DFT results

## rhombohedral Mo₂VTi₂ in R-3m, No. 166
r²SCAN+SOC results
near-Fermi-level density of states (DOS, window half-width ≈ 0.2 eV): 1.235 states/eV per atom

## Ti2CrAg in P4/mmm
MS0 results
near-Fermi-level density of states (DOS, window half-width ≈ 0.2 eV): 0.820 states/eV per atom
Fermi velocity averaged over the Fermi surface: 3.199 10⁵ m/s

## Hf3CuC in Cmcm, (110) surface, 9.5 Å film
HSE12 results
near-Fermi-level density of states (DOS, window half-width ≈ 0.2 eV): 0.423 states/eV per atom

## (100) tetragonal FeCd₄OSe₄ surface in I-4, No. 82, 18.1 Å thick layer
DFT-r2SCAN results
remark: doubtful
near-Fermi-level density of states (DOS, window half-width ≈ 0.2 eV): 0.124 states/eV per atom

## (100) tetragonal RuDyAsO surface in P4/nmm, No. 129, 4.0 Å thick layer
PBEsol+SOC results
near-Fermi-level density of states (DOS, window half-width ≈ 0.2 eV): 1.907 states/eV per atom
maximum local spin moment: 4.631 μB
highest atom-resolved orbital moment mL in absolute value: 2.453 μB

## (11-20) rhombohedral Al₇Ag surface in R-3m, No. 166, 4.3 Å thick layer
SOGGA results
near-Fermi-level density of states (DOS, window half-width ≈ 0.2 eV): 0.424 states/eV per atom

## (110) tetragonal MoNb₄Ta₄ surface in I4/mmm, No. 139, 13.8 Å thick layer
DFT-PBEsol results
near-Fermi-level density of states (DOS, window half-width ≈ 0.2 eV): 1.212 states/eV per atom

## Ni3AgSn2Bi in Cm
DFT-PBEsol results
near-Fermi-level density of states (DOS, window half-width ≈ 0.2 eV): 0.532 states/eV per atom
polycrystalline shear modulus in the Voigt-Reuss-Hill approximation: 36.93 GPa
VRH-averaged elastic modulus E: 99.80 GPa
Poisson's ratio (Hill): 0.351
polycrystalline longitudinal sound velocity: 4.034 km s⁻¹
isotropic aggregate VS: 1.931 km s⁻¹

## Ti4TaRu in C2/m
TM results
near-Fermi-level density of states (DOS, window half-width ≈ 0.2 eV): 1.144 states/eV per atom

## cubic InCoIrHf in F-43m, No. 216
PBEsol+SOC results
near-Fermi-level density of states (DOS, window half-width ≈ 0.2 eV): 0.392 states/eV per atom
maximum local spin moment: 0.948 μB
highest atom-resolved orbital moment mL in absolute value: 0.032 μB

## MgZrSn, (001) film, about 8 Å thick (on the ordered crystal's own axes), with Si for the outermost Sn
TM results
remark: doubtful
near-Fermi-level density of states (DOS, window half-width ≈ 0.2 eV): 1.125 states/eV per atom

## ScHfN in P3m1
HISS results
near-Fermi-level density of states (DOS, window half-width ≈ 0.2 eV): 0.519 states/eV per atom
Fermi velocity averaged over the Fermi surface: 3.805 10⁵ m/s

## (001) tetragonal Pd₂Co surface in I4/mmm, No. 139, 5.5 Å thick layer
DFT-HSE06 results
near-Fermi-level density of states (DOS, window half-width ≈ 0.2 eV): 0.276 states/eV per atom
DOS spin polarization near EF: -12.20 %
maximum local spin moment: 2.472 μB

## (11-20) hexagonal Pd₂YSb surface in P6₃/mmc, No. 194, 11.3 Å thick layer
DFT-PBEsol results
near-Fermi-level density of states (DOS, window half-width ≈ 0.2 eV): 0.595 states/eV per atom

## (100) tetragonal SnCu₃ surface in I4/mmm, No. 139, 7.7 Å thick layer
r²SCAN+SOC results
remark: doubtful
near-Fermi-level density of states (DOS, window half-width ≈ 0.2 eV): 0.411 states/eV per atom

## AlCo₂Ti, (100)-oriented film, ~9 Å thick, indexed on the ordered crystal's axes, outermost Al replaced by Ni
vdW-DF-C09 results
remark: doubtful: the cells may be in different spin or electronic states, so their differences needn't come from the stated change
near-Fermi-level density of states (DOS, window half-width ≈ 0.2 eV): 0.946 states/eV per atom